{"formula": "OH-terminated amorphous SiO2 (4.1 OH nm⁻²)", "case": "reaction O-H* + Hf(OtBu)4 → O-Hf(OtBu)3* + tBuOH (Hf(OtBu)4 = tetrakis(tert-butoxo)hafnium) at a full inhibitor layer of trimethoxy(propyl)silane (bound by Si(nPr)(OMe)3 + H* → SiC5H13O2* + CH4O; 2.8 per nm²), less one molecule per cell,, 1.45 nm² periodic slab, gas held at 10 Pa", "xc": "transition-state theory on optB88-vdW//r2SCAN+rVV10", "remark": "not checked against measurements; crowded by its periodic images; one patch of a glass that a learned potential made; the slab has a lower form; with estimated vibrations", "log10(net TOF / s⁻¹) at 150 °C, without competing reactions": -12.1, "log10(net TOF / s⁻¹) at 250 °C, without competing reactions": -11.5, "log10(net TOF / s⁻¹) at 350 °C, without competing reactions": -11.1}
{"formula": "amorphous Si3N4 with 4.3 NH2 and 4.3 NH per nm²", "case": "reaction [C3H4F3S]* + MoCl5 → Cl* + [C3H4F3S]MoCl4 at a full inhibitor layer of CF3C2H4SH (bound by CF3C2H4SH + NH2* → C3H4SF3* + NH3; 3.4 per nm²), less one molecule per cell,, 1.16 nm² cell, gas at 10 Pa", "xc": "transition-state theory on HSE06-D3(BJ)//r2SCAN+rVV10", "remark": "not checked against measurements; its edge-sharing tetrahedra may be unusually reactive; one patch of a glass that a learned potential made; the reference layer relaxed to a lower form; the slab has a lower form; with estimated vibrations", "log10(net TOF / s⁻¹) at 250 °C, without competing reactions": -2.4, "log10(net TOF / s⁻¹) at 400 °C, without competing reactions": -2.2, "log10(net TOF / s⁻¹) at 550 °C, without competing reactions": -2.0}
{"formula": "OH-terminated amorphous Al2O3 (7.2 OH nm⁻²)", "case": "reaction O-H* + GeCl4 → O-GeCl3* + HCl, 1.11 nm² periodic slab, gas held at 10 Pa", "xc": "transition-state theory on r2SCAN+rVV10", "remark": "this method missed its lab check on sticking probabilities; includes a surface proton's move; one patch of a glass that a learned potential made; the slab has a lower form", "log10(net TOF / s⁻¹) at 150 °C, without competing reactions": 4.2, "log10(net TOF / s⁻¹) at 250 °C, without competing reactions": 4.2, "log10(net TOF / s⁻¹) at 350 °C, without competing reactions": 3.9, "log10(net TOF / s⁻¹) at 450 °C, without competing reactions": 3.5}
{"formula": "bare W(110) surface", "case": "reaction Mo(NtBu)2(NMe2)2 → Mo(NtBu)(NMe2)2* + NtBu* (Mo(NtBu)2(NMe2)2 = bis(tert-butylimido)bis(dimethylamido)molybdenum) at a full inhibitor layer of 3-hexyne (bound by hexyne → C6H9* + ½ H2; 3.4 per nm²), less one molecule per cell,, 1.48 nm² periodic slab, gas held at 10 Pa", "xc": "transition-state theory on r2SCAN+rVV10", "remark": "not checked against measurements; from a constrained structure, not a true saddle; the final products' energy is unknown; with estimated vibrations", "log10(net TOF / s⁻¹) at 150 °C, without competing reactions": -55.7, "log10(net TOF / s⁻¹) at 250 °C, without competing reactions": -46.3, "log10(net TOF / s⁻¹) at 350 °C, without competing reactions": -39.9}
{"formula": "bare Ru(0001) surface", "case": "reaction AlMe3 → C3H8Al* + H* (by C-H scission; AlMe3 = trimethylaluminium) at a full inhibitor layer of butanethiol (bound by BuSH → C4H9S* + ½ H2; 5.7 per nm²), less one molecule per cell,, 1.57 nm² periodic slab, gas held at 10 Pa", "xc": "transition-state theory on rev-vdW-DF2//r2SCAN+rVV10", "remark": "not checked against measurements; assumes that the H is carried off; from a constrained structure, not a true saddle; other bonds change too; the top may be a constrained point on the way into the layer; with estimated vibrations", "log10(net TOF / s⁻¹) at 150 °C, without competing reactions": -1.3, "log10(net TOF / s⁻¹) at 250 °C, without competing reactions": -1.3, "log10(net TOF / s⁻¹) at 350 °C, without competing reactions": -1.2}
{"formula": "OH-terminated amorphous HfO2 (6.7 OH nm⁻²)", "case": "reaction O-H* + HfCp2Me2 → O-Hf(C5H5)Me2* + CpH (HfCp2Me2 = bis(cyclopentadienyl)dimethylhafnium) at a full inhibitor layer of acetylacetone (enol) (bound by Hacac + OH* → C5H7O2* + H2O; 3.3 per nm²), less one molecule per cell,, 1.19 nm² periodic slab, gas held at 10 Pa", "xc": "transition-state theory on rev-vdW-DF2//r2SCAN+rVV10", "remark": "not checked against measurements; from a constrained structure, not a true saddle; one patch of a glass that a learned potential made; the final products' energy is unknown; with estimated vibrations", "log10(net TOF / s⁻¹) at 150 °C, without competing reactions": -47.3, "log10(net TOF / s⁻¹) at 250 °C, without competing reactions": -38.8, "log10(net TOF / s⁻¹) at 350 °C, without competing reactions": -33.0}